Computed values

crystal; symmetry; theory; remark; energy of mixing from ScBi2FeO6 and ScLa2FeO6 in the R3 structure [meV/atom]
ScLaBiFeO6; R3; PBE+U; "not the ground state; doubtful: it includes the strain energy of another functional's geometry"; 8.669